[rev-vdW-DF2] ring species CH(SiI)CHCHCHCH adsorbed on hexagonal-phase MoSi₂(10-11) with Si as the outermost layer (remark: this method missed its lab check): formation energy (against HI(g), SiH4(g), CH4(g) and H2(g)) = 3.08 eV
[r2SCAN+rVV10//rev-vdW-DF2] Ta(HBr)(NH)Br₃ on N-terminated ε-TaN(10-11) (remark: the same calculation in rev-vdW-DF2 missed its lab check): formation energy (against Ta(s), HBr(g), NH3(g) and H2(g)) = -7.78 eV
[rev-vdW-DF2] Mo(NH₂)(HI)I₂ bound to the (001) face of β-Mo₂N terminated by both molybdenum and nitrogen (remark: this method missed its lab check; close to its periodic image, so may depend on the cell's size; some starts fell apart, so it may be short-lived): formation energy (against Mo(s), HI(g), NH3(g) and H2(g)) = -5.03 eV
[r2SCAN+rVV10//rev-vdW-DF2] c-CCCHCHCHCH/Rh(211) (remark: the same calculation in rev-vdW-DF2 missed its lab check; the slab's lower magnetic state isn't used): formation energy (against CH4(g) and H2(g)) = 5.95 eV
[rev-vdW-DF2] Mo(CH₂CHCH₂)₃(CH₂CHCH)* on Mo(110) (remark: this method missed its lab check): formation energy (against Mo(s), CH4(g) and H2(g)) = 7.30 eV
[r²SCAN] substitutional nitrogen impurity (N_O) in an amorphous oxide of In and Ga in the atomic ratio 1:5, O site originally coordinated by three Ga at 1.84, 1.90 and 1.98 Å, Fermi level at the CBM, relative to ½N₂ and ½O₂ (remark: a learned potential made the glass; not checked against measurements, and a related check on crystals missed; a single hole may be bound too weakly; one site in one model): formation energy (charge 0) = 4.52 eV
[DD-PBE0] one added water molecule (whole or as two hydroxyls) in amorphous In-Ga oxide (In:Ga = 1:1), at a site beside a void where it rests at charge 0 as two hydroxyls, with O bonded to In at 2.16 Å, In at 2.16 Å, Ga at 2.17 Å, and O bonded to Ga at 2.09 Å, In at 2.18 Å, Fermi level at the conduction band minimum, against water vapour (remark: a learned potential made the glass; not checked against measurements, and a related check on crystals missed; without dispersion; one site in one model): formation energy (charge 0) = -0.76 eV
[optB88-vdW//rev-vdW-DF2] Al(EtCp)(CH3) adsorbed on Al/Co-terminated CoAl(110) (remark: the same calculation in rev-vdW-DF2 missed its lab check): formation energy (against Al(s), CH4(g) and H2(g)) = 4.70 eV
[HSE06] N_O in amorphous In-Ga-Zn-O (In:Ga:Zn = 3:1:2), mean over 3 sites with 2 In + 1 Ga + 1 Zn around the defect's anion, Fermi level at the conduction band minimum, against ½N2 and ½O2 (remark: a learned potential made the glass; not checked against measurements, and a related check on crystals missed): formation energy (charge -1) = 3.71 eV
[optB88-vdW//rev-vdW-DF2] CCHCHCHCHC surface species on a Mo₃Si(110) slab with silicon termination (remark: the same calculation in rev-vdW-DF2 missed its lab check): formation energy (against CH4(g) and H2(g)) = 7.06 eV
[HSE06 (relaxed in HSE06)] an interstitial O2 molecule in amorphous InGaZnO4 of low density (5.24 g/cm³), at a site beside a void where it rests at charge 0 as a triplet O2 molecule, with O bonded to no metal, and O bonded to no metal, Fermi level at the conduction band minimum, against O2 gas (remark: a learned potential made the glass; not checked against measurements, and a related check on crystals missed; without dispersion; one site in one model): formation energy (charge 0) = 0.02 eV, formation energy (charge -1) = -0.28 eV, formation energy (charge -2) = -0.67 eV
[r2SCAN+rVV10//rev-vdW-DF2] atomic H adsorbed on Ru(0001) precovered with 1.9 chd per nm², 1.59 nm² cell, chd: 1,3-cyclohexadiene (remark: the same calculation in rev-vdW-DF2 missed its lab check on clean surfaces): formation energy (against H2(g)) = -0.70 eV